First-principles data

r²SCAN+rVV10 gives the reaction Si4H10(g) → Si2H5* + Si2H5* (dissociative adsorption) at the two atoms of one dimer (bare Si and bare Si) on otherwise H-covered Si(001)-2×1 (2.36 nm² cell) a Si-Si distance at the transition state (a bond that the reaction forms, shorter of two) of 2.59 Å, a Si-Si distance at the transition state (a bond that the reaction forms, longer of two) of 2.99 Å, a d(Si–Si) at the TS (bond cleaved) of 2.48 Å and a lower bound on ν<sub>imag</sub> at the transition state of 230 cm-1.